Calculated properties

MnCu5Al (space group P4/mmm) (on the lattice of MnAu5Al) was studied in HSE12, where its magnetic moment equals 0.00 μB per atom.

Within r2SCAN meta-GGA, ordered Sc₂MnFeSi₁.₅Ge₀.₅ (space group Pm) (-3% (010) biaxial strain) is found to have a magnetic moment of 0.93 μB per atom.

Within DFT (PBEsol), TiFe2AlO6 (space group P4/mmm) (remark: doubtful) is found to have a magnetic moment of 0.40 μB per atom.

Within r2SCAN meta-GGA, Co₃Pd₅ (space group P2/m) (remark: not the ground state) is found to have a magnetic moment of 0.00 μB per atom.

MnCo4Al2Cd (space group Pmmm) was studied in HSE06 hybrid DFT (remark: doubtful: the cell isn't fully relaxed), where its magnetic moment equals 1.29 μB per atom.

CoNi₅ (space group Cmmm) was studied in DFT (PBEsol), where its magnetic moment equals 0.80 μB per atom.

MgMnSi (space group P4/nmm) (+1.2% uniaxial strain along [001]) was studied in DFT (PBEsol), where its magnetic moment equals 0.57 μB per atom.

Within DFT (PBEsol), CsFeI₂Br (space group C2/m) (120° spin spiral) is found to have a magnetic moment of 0.00 μB per atom.

UPd₂Si₂ (space group I4/mmm) (+1.2% (001) biaxial strain) was studied in HSE06 hybrid DFT, where its magnetic moment equals 0.00 μB per atom.

Within HSE06 hybrid DFT, NdAlSi₂ (space group P3̄m1) (+1.6% (0001) biaxial strain) is found to have a magnetic moment of 0.78 μB per atom.

TiMnCoGa (space group F4̄3m) (-2.4% (001) biaxial strain) was studied in AM05, where its magnetic moment equals 0.23 μB per atom.

Within HSE06 hybrid DFT, Cs₂MoI₃Br₃ (space group P3̄m1) (biaxially strained by +2% in the (0001) plane, cell otherwise fixed) is found to have a magnetic moment of 0.22 μB per atom.